{"compound": "amorphous 1:4:1 indium-gallium-zinc oxide", "system": "O atom (bonded to 2 In and 1 Ga at 1.87 to 2.15 Å), pristine, quenched model 5", "method": "HSE06 on r²SCAN geometries", "remark": "such values missed their lab check; a learned potential made the glass", "C_Q(¹⁷O) [MHz]": 7.14}
{"compound": "aqueous oxidation of the Si-Sb bond of SiH2(OH)-SbH2 (a cluster model of antimony-doped silicon) by H2O2 with HCl", "system": "microsolvated by 3 additional waters, 1 M etchant with its components preassociated, oxidation via a stepwise route", "method": "ωB97M-V/SMD//B3LYP-D4", "remark": "this method missed its lab check", "electronic energy of the reactant complex relative to the isolated reactants [kJ mol⁻¹]": -35.5, "Eel(TS1) − Eel(separated reactants) for Si–O bond formation with H transfer [kJ mol⁻¹]": 25.2, "electronic energy of the intermediate (IM, adduct) relative to the separated-reactant asymptote [kJ mol⁻¹]": -5.2, "electronic energy of the post-reactive complex measured from the reactants at infinite separation [kJ mol⁻¹]": -498.3}
{"compound": "cubic indium oxide", "system": "complex of substitutional Zn on the In site and substitutional Zn on the In site (Zn(In)–Zn(In)), charge -1, spin 1/2, on the In site with 6 O at a mean 2.18 Å and the In site with 6 O at a mean 2.19 Å, about C1 symmetry, nucleus: Zn with 5 O at 2.05 to 2.16 Å, part of the defect, 2.58 Å from the atom with the most spin", "method": "DD-PBE0 on HSE06 geometries", "remark": "this charge is never the stable one", "⁶⁷Zn quadrupolar coupling constant CQ [MHz]": 17.4, "Voronoi spin population of the atom [electrons]": 0.004}
{"compound": "amorphous 2:1:2 indium-gallium-zinc oxide", "system": "O atom (bonded to 2 In and 1 Ga; 2.63 Å from the defect) at interstitial H (charge +1; as a hydroxyl; nearest metals Zn at 2.5 Å, Ga at 2.5 Å, Zn at 2.5 Å, In at 2.7 Å and In at 2.7 Å)", "method": "r²SCAN", "remark": "such values missed their lab check; a learned potential made the glass; includes a lasting rearrangement of the glass", "C_Q(¹⁷O) [MHz]": 3.92, "quadrupolar asymmetry": 0.27}
{"compound": "amorphous CaMgSi2O6", "system": "reaction Si-O + NH3 → Si-NH2 + H-O of one molecule with one Si-O bond, at one 1.68 Å bond picked as typical, with the attacked Si bonded to 4 O, and the leaving O to 2 Si and 1 Ca at angles of 89° and 124° to the bond, at the transition state", "method": "r²SCAN+rVV10", "remark": "a learned potential made the glass; other bonds change too; the highest of 2 saddles", "Si(attacked)–O(leaving) distance [angstrom]": 2.46, "internuclear distance r between the attacked silicon and the nitrogen of the attacking molecule [angstrom]": 1.88, "separation between the incoming molecule's N and the transferred H [angstrom]": 1.02, "d(O_leaving–H_transferred) [angstrom]": 1.93}
{"compound": "Ru-decorated Σ3(110) twist GB in bcc-Mo", "system": "occupying Mo lattice sites, 2.37 solutes per nm²", "method": "r²SCAN + Landauer transport", "remark": "this method missed its lab check on pure metals' clean boundaries; may not be converged", "added area-specific resistance vs. the undoped boundary [fΩ m²]": 0.009, "Sharvin-corrected specific resistance [fΩ m²]": 0.769, "average reflection probability R [%]": 47.1, "areal Landauer conductance [×10¹⁵ S/m²]": 0.6123}
{"compound": "reaction Rh(cod)(Cp)* → Rh(cyclo[CCHCHCHCH])(cod)* + H* on Rh(211) precovered with 7.9 O per nm²", "system": "1.78 nm² cell, cod: 1,5-cyclooctadiene", "method": "harmonic transition-state theory on r²SCAN+rVV10//rev-vdW-DF2", "remark": "the same calculation in rev-vdW-DF2 missed its lab check on clean surfaces' barriers; the surface itself rearranges; the layer rearranges into a higher form than its reference, and a lower one may exist; the slab's lower magnetic state isn't used; may be too fast, as any rise to the separated fragments isn't counted", "base-10 logarithm of the reaction probability per incident gas molecule at 300 °C, if not blocked by the layer": 0.0}
{"compound": "wurtzite gallium nitride", "system": "complex of substitutional Al on the Ga site and substitutional F on the N site (Al(Ga)–F(N)), charge +1, spin 1/2, about Cs symmetry, nucleus: F with 1 Al at 1.81 Å, part of the defect, 2.66 Å from the atom with the most spin", "method": "PBEsol on HSE06 geometries", "remark": "this charge is never the stable one", "Voronoi spin population of the atom [electrons]": 0.124}
{"compound": "OH-terminated α-quartz SiO₂(0001) with 9.7 OH nm⁻² as geminal silanols", "system": "In atom (in C2H6In; bonded to 2 C, and to 2 O of the surface) of the adsorbed product of the step O-H* + InMe3 → O-InMe2* + CH4, coverage = 0.70/nm2", "method": "r²SCAN ΔSCF on r²SCAN+rVV10 geometries", "remark": "its lab check passed, but had no case like this; its calibration, in a metal, may not carry over; the product may have lower forms", "In 3d5/2 BE (vs. E_vac of the adsorbate-free surface, one-point calibration to experiment) [eV]": 450.52}
{"compound": "amorphous Ga-Zn mixed oxide with a molar Ga-to-Zn ratio of 1:1", "system": "Ga atom (neighbours O at 1.86, 1.88 and 1.92 Å; nearest metal Zn at 2.77 Å; 1.89 Å from the defect) with the most spin in its sphere at an O vacancy holding one H (charge 0; as H on metal; the missing O was bonded to 1 Ga and 2 Zn; nearest metals Zn at 1.6 Å, Ga at 1.9 Å, Zn at 1.9 Å, Ga at 3.3 Å and Ga at 3.4 Å)", "method": "LAK on r²SCAN geometries", "remark": "a learned potential made the glass; this form is never the stable one in HSE06", "site-projected s spin magnetisation (PAW sphere) [electrons]": 0.167, "atomic p spin population (PAW sphere) [electrons]": 0.117, "d-orbital spin population in the atom's PAW sphere [electrons]": 0.002}
{"compound": "outward diffusion of N at the Ru(10-10) surface", "system": "the most weakly bound atom of an adsorbed layer of 4.3 N atoms/nm² (3 per cell), with the others left on the surface, from its most stable site 2.15 to 4.3 Å deep to that up to 2.15 Å deep", "method": "rev-vdW-DF2 + harmonic transition-state theory", "remark": "not checked against measurements", "log₁₀(k/s⁻¹) at 200 °C": -1.5, "log₁₀(k/s⁻¹) at 300 °C": 1.0, "log₁₀(k/s⁻¹) at 400 °C": 2.8}
{"compound": "diamond-cubic Ge", "space_group": "Fd-3m", "system": "interstitial Ti, at the measured lattice, charge +2, spin 1, about C3v symmetry, nucleus: Ge with 4 Ge at 2.44 to 2.45 Å, 6.19 Å from the atom with the most spin, mean of 6 alike", "method": "DD-PBE0 on HSE06 geometries", "remark": "the isotropic part lacks core polarization", "isotropic component of the germanium-73 hyperfine tensor [MHz]": -2.04, "⁷³Ge anisotropic hf coupling A_aniso (A∥ = A_iso + 2A_aniso) [MHz]": -0.08}
{"compound": "β-gallium oxide", "space_group": "C2/m, No. 12", "system": "complex of substitutional Cl on the O site and substitutional Zn on the Ga site (Cl(O)–Zn(Ga)), charge +1, spin 1/2, on the Ga site with 4 O at a mean 1.84 Å and the O site with 3 Ga at a mean 1.91 Å, about C1 symmetry, nucleus: Ga with 6 O at 1.92 to 2.08 Å, 2.01 Å from the atom with the most spin", "method": "PBEsol on HSE06 geometries", "remark": "the isotropic part lacks core polarization", "⁶⁹Ga isotropic hyperfine coupling [MHz]": -42.6, "dipolar hyperfine coupling T(⁶⁹Ga) (A∥ = A_iso + 2T) [MHz]": -0.13}
{"compound": "non-polar orthorhombic (Pbcn) ZrO2 with Se on 3.12% of the anion sites", "system": "variable-cell relaxation to zero stress, Zr₃₂O₆₂Se₂ supercell", "method": "r²SCAN+rVV10", "effective CN of Zr": 5.6, "average bond length of Zr [angstrom]": 2.105, "effective CN of O": 2.9, "average bond length of O [angstrom]": 2.103, "effective CN of Se": 3.9, "average bond length of Se [angstrom]": 2.612}
{"compound": "amorphous In-Zn oxide (In:Zn = 1:2)", "system": "Zn atom (neighbours O at 1.88, 1.98 and 2.08 Å; H at 1.60 Å; nearest metal Zn at 2.58 Å; 1.6 Å from the defect) at interstitial H (charge -1; as H on metal; nearest metals Zn at 1.6 Å, Zn at 1.7 Å, Zn at 3.2 Å, Zn at 3.2 Å and Zn at 3.2 Å)", "method": "HSE06 on r²SCAN geometries", "remark": "such values missed their lab check; a learned potential made the glass; usually not the lowest form at this charge; the sign means little, as η is near 1", "QCC C_Q for Zn-67 [MHz]": 27.2, "quadrupolar asymmetry": 0.99}
{"compound": "rutile SnO2", "space_group": "P42/mnm", "system": "Nb on Sn's site next to Zn on Sn's site, charge +1, spin 1, about C1 symmetry, nucleus: Sn with 6 O at 2.02 to 2.21 Å, 3.69 Å from the atom with the most spin", "method": "DD-PBE0 on HSE06 geometries", "Voronoi spin population of the atom [electrons]": -0.007}
{"compound": "reaction SiI* + H* → HI* + Si* on Si-terminated NiSi2(111) precovered with 15.6 Si per nm²", "system": "lateral cell area: 1.15 nm²", "method": "RPBE//rev-vdW-DF2", "remark": "the surface itself rearranges; no saddle, and the path may rise further", "energy of the highest point on the proposed path relative to the reactants adsorbed separately [eV]": 1.56}
{"compound": "GeSe (amorphous)", "system": "reaction Ge-Ge + H2 → Ge-H + H-Ge of one molecule with one Ge-Ge bond, attack on Ge bonded to 2 Se and 2 Ge at one representative 2.55 Å bond, displacing Ge bonded to 3 Se and 1 Ge at 105°, 115° and 132° to the breaking bond", "method": "r²SCAN+rVV10", "remark": "this method missed its lab check on reaction energies; a learned potential made the glass; includes a lasting rearrangement of the glass", "reaction free energy ΔG (T = 25 °C, p = 1 bar for each gas) [eV]": 0.94, "reaction free energy ΔG (T = 400 °C, p = 1 bar for each gas) [eV]": 1.42, "reaction free energy ΔG (T = 900 °C, p = 1 bar for each gas) [eV]": 2.06}
{"compound": "parallel bilayer of CdI₂-type ZnCl₂ in AbC AbC stacking", "system": "stacking listed bottom to top, anions in uppercase", "method": "HSE06 on r²SCAN+rVV10 geometries", "remark": "not checked against measurements", "VBM energy at 0.22 of the Γ→M path referenced to the vacuum level above [eV]": -8.750, "VBM weight on layer 1 from the bottom [%]": 50, "VBM weight on layer 2 from the bottom [%]": 50, "CBM at Γ vs. vacuum (top surface) [eV]": -2.720, "layer-projected weight of the conduction band minimum (CBM) on layer 1 from the bottom [%]": 50, "layer-projected weight of the conduction band minimum (CBM) on layer 2 from the bottom [%]": 50}
{"compound": "TiCl₄ on I-covered, Si-terminated TiSi₂(111) (C54 phase, I coverage 5.9 nm⁻²)", "system": "lateral cell area: 1.36 nm²", "method": "rev-vdW-DF2", "remark": "the layer has a lower arrangement that the search missed", "d_max(Ti-Cl) within the adsorbate [angstrom]": 2.19}
{"compound": "amorphous In-Ga-Zn oxide (In:Ga:Zn = 2:2:1)", "system": "O atom (of a hydroxyl; neighbours Zn at 1.99 Å (which has 4 O), In at 2.12 Å (6 O), In at 2.55 Å (6 O); H at 0.985 Å; 0.98 Å from the defect) at interstitial H (charge +1; as a hydroxyl; nearest metals Zn at 2.5 Å, Zn at 2.7 Å, Ga at 2.8 Å, In at 2.8 Å and In at 2.9 Å), 1 eV broadening, energy scale calibrated to ZnO's measured peak", "method": "r²SCAN with a full core hole", "remark": "not checked against measurements; a learned potential made the glass", "X-ray absorption cross section at the single peak of the oxygen K edge [Mb]": 1.42}
{"compound": "alpha-Al2O3", "space_group": "R-3c", "system": "Re on Al's site, charge -1, spin 1/2, about C1 symmetry, nucleus: O with 3 Al at 1.81 to 2.01 Å and 1 Re at 2.08 Å, 2.08 Å from the atom with the most spin", "method": "r²SCAN on HSE06 geometries", "remark": "in a test radical the isotropic part was over 25% off the all-electron value", "¹⁷O A_iso [MHz]": -11.2, "A_dip(¹⁷O) (A∥ = A_iso + 2A_dip) [MHz]": -5.93}
{"compound": "gaseous MeNO2", "system": "name: nitromethane", "method": "binary-encounter-Bethe (BEB) theory on Hartree-Fock orbitals with an ωB97M-V threshold", "remark": "not checked against measurements", "Maxwellian electron-impact ionization rate coefficient at Te = 2 eV [m³/s]": 7.6e-17, "Maxwellian electron-impact ionization rate coefficient at Te = 3 eV [m³/s]": 7.6e-16, "Maxwellian electron-impact ionization rate coefficient at Te = 5 eV [m³/s]": 5.9e-15, "Maxwellian electron-impact ionization rate coefficient at Te = 10 eV [m³/s]": 3.7e-14}
{"compound": "HfZrO₄ (HZO)", "space_group": "Pc, No. 7", "system": "complex of substitutional Sc on the Hf site and a vacant O site (Sc(Hf)–Va(O)), 2Hf+2Zr-coordinated O site (mean 2.19 Å), net spin polarization 1 μB in the 0 charge state and 0 μB in the -1 charge state, 0 state taken in its metastable configuration", "method": "HISS", "remark": "such values missed their lab check", "energy released on relaxing charge state 0 from the equilibrium geometry of charge state -1 to its own [eV]": 1.01, "Huang–Rhys factor in charge state 0, starting from the geometry of charge state -1": 26, "effective phonon energy at charge 0, 0/-1 configuration coordinate [meV]": 32, "energy released on relaxing charge state -1 from the equilibrium geometry of charge state 0 to its own [eV]": 0.97, "Huang–Rhys factor in charge state -1, starting from the geometry of charge state 0": 25, "effective phonon energy at charge -1, 0/-1 configuration coordinate [meV]": 32}